Computed values

In₂SiF₆ [No. 186] by r²SCAN -> calculated electronic band gap 4.01 eV
SrPd₃Ga₅ [No. 63] by r²SCAN -> PDOS(EF) of strontium 4d orbitals per eV per atom of Sr 0.32, PDOS(EF) of palladium 4d orbitals per eV per atom of Pd 0.19, PDOS(EF) of gallium 4s orbitals per eV per atom of Ga 0.061, PDOS(EF) of gallium 4p orbitals per eV per atom of Ga 0.32
Pb(HF)2(AsF6)2 [P-1] by r2SCAN+rVV10 -> formation energy relative to the convex hull 15 meV per atom, cohesive energy 3.63 eV atom⁻¹, crystallographic density Dx 4.03 g/cm³, ΔEf with SOC -2.227 eV atom⁻¹
SrAg₂F₈ [No. 97] by r²SCAN -> mh (∥ ab) 2.9 mₑ, c-axis hole effective mass 13 mₑ
BaAgTeBr [No. 129] by r2SCAN+rVV10 -> electron DOS mass mde 0.36 mₑ, NC (300 K) 5.5e+18 cm⁻³, energy separation between the two lowest conduction bands 0.86 eV, hole mass 0.90 mₑ, hole density-of-states effective mass 0.96 mₑ, Nv at 300 K 2.4e+19 cm⁻³
FeAl2O4 [I41/amd] by r2SCAN+U -> electron DOS mass mde 0.78 mₑ, NC (300 K) 1.7e+19 cm⁻³, separation between the lowest conduction band and the next one of the same spin 0.20 eV, hole mass 5.0 mₑ, hole density-of-states effective mass 4.4 mₑ, Nv at 300 K 2.4e+20 cm⁻³
CaCo₂Zn₉ [No. 141] by r²SCAN -> electric field gradient Vzz at Ca 0.29 ×10²¹ V/m², ηQ(Ca) 0.00, Ca quadrupolar coupling constant CQ (absolute value) 0.282 MHz, highest nuclear quadrupole resonance frequency of calcium 0.061 MHz, electric field gradient Vzz at Co 6.45 ×10²¹ V/m², ηQ(Co) 0.96
NiRhPd [No. 107] by r²SCAN -> intensity reflection coefficient at 450 nm 68 %, intensity reflection coefficient at 550 nm 74 %, intensity reflection coefficient at 633 nm 74 %, intensity reflection coefficient at 650 nm 74 %
UNb₂O₇ [No. 63] by r2SCAN+U -> intensity reflection coefficient at 450 nm 18 %, intensity reflection coefficient at 550 nm 17 %, intensity reflection coefficient at 633 nm 18 %, intensity reflection coefficient at 650 nm 18 %
(NH₄)₂TcCl₆ [No. 225] by HSE -> calculated smallest direct band-gap energy Eg,dir 3.24 eV
HfTa(AsO₄)₃ [No. 161] by r²SCAN -> average Bader charge of Hf 2.85 e, average Bader charge of Ta 3.15 e, average Bader charge of As 2.97 e, average Bader charge of O -1.24 e
Cu₂Ge₃O₈ [No. 12] by r²SCAN -> C46 4.6 GPa